{"compound": "monoclinic MoSe4Ta", "space_group": "Pm", "system": "two-dimensional (2D) nanosheet, 2 layers", "method": "r2SCAN+D3(BJ)", "cleavage energy E_cl [J/m^2]": 0.5}
{"compound": "cubic K2PRb", "space_group": "Fm-3m", "system": "(110) surface plane, 14.0 Å film", "method": "DFT (PBEsol)", "E_surf [J/m^2]": 0.3}
{"compound": "tetragonal AlRh2Ta", "space_group": "I4/mmm", "system": "(100) surface plane, 10.1 Å film", "method": "r2SCAN+rVV10", "average DOS within approximately ±0.2 eV of the Fermi level [states/eV per atom]": 0.607}
{"compound": "tetragonal CaCoGe2Ni", "space_group": "I-4m2", "system": "neutral Vac_Co, 25-atom cell", "method": "r2SCAN meta-GGA", "average outward displacement of the defect's nearest neighbors [Å]": -0.132, "maximum host-atom displacement [Å]": 0.156}
{"compound": "ZrFeNiPd3", "space_group": "R3m", "method": "r2SCAN-L", "calculated bandgap energy [eV]": 0.0}
{"compound": "trigonal AgSe2Y", "space_group": "P-3m1", "system": "(11-20) surface plane, 4.0 Å film", "method": "optB88-vdW", "ionization potential [eV]": 5.6}
{"compound": "triclinic Hf2MoO6", "space_group": "P-1", "system": "vanadium dopant on a Mo site, 1 in 4", "method": "r2SCAN meta-GGA", "total magnetization of the cell [μ_B]": 7, "largest local spin magnetic moment μ_spin [μ_B]": 1.654}
{"compound": "SrSb2", "space_group": "P21/m", "system": "(110) surface, 12.7 Å film", "method": "HSE06 hybrid DFT", "remark": "doubtful: it includes the strain energy of another functional's geometry", "E_surf [J/m^2]": 0.6}
{"compound": "orthorhombic copper(I) telluride", "space_group": "Cmcm", "method": "r2SCAN meta-GGA", "average DOS within approximately ±0.4 eV of the Fermi level [states/eV per atom]": 0.392}
{"compound": "La2Cu3AuAs4", "space_group": "C222", "system": "Sb substituting for As (site 3 of 3), 1 in 12", "method": "HSE06 hybrid DFT", "average DOS within approximately ±0.4 eV of the Fermi level [states/eV per atom]": 0.141}
{"compound": "orthorhombic indium tungstate", "system": "(100) surface plane, 13.5 Å film", "method": "r2SCAN+D3(BJ)", "ionization potential [eV]": 8.5}
{"compound": "Ag4Cu5", "space_group": "P3m1", "system": "Au substituting for Ag (site 3 of 4), 6.25% Au", "method": "r2SCAN meta-GGA", "cell length a [Å]": 2.755, "unit cell dimension c [Å]": 19.52, "average distance from the dopant site to its 12 nearest neighbors [Å]": 2.732, "relative change in volume per atom [%]": 0.148}
{"compound": "orthorhombic Al8CoRu7", "space_group": "Cmmm", "system": "neutral Vac_Al (next to 8 Ru), 32-atom cell, from the pure elements", "method": "HSE06 hybrid DFT", "remark": "doubtful: it includes the strain energy of another functional's geometry", "formation energy E_f [eV]": 5.5}
{"compound": "monoclinic As4Ga6NSb", "space_group": "Cm", "method": "DFT (PBEsol)", "average DOS within approximately ±0.4 eV of the Fermi level [states/eV per atom]": 0.114}
{"compound": "BaSn5Te6", "space_group": "C2/m", "system": "neutral Te vacancy (site 1 of 2), 36-atom cell", "method": "r2SCAN meta-GGA", "calculated width of the largest electronic gap close to E_F [eV]": 0.251, "calculated energy gap between occupied and unoccupied states [eV]": 0.251}
{"compound": "monoclinic S2Se6Sn3Ta", "space_group": "P2/m", "method": "TM", "remark": "doubtful: it includes the strain energy of another functional's geometry", "E_f [eV atom⁻¹]": -0.5}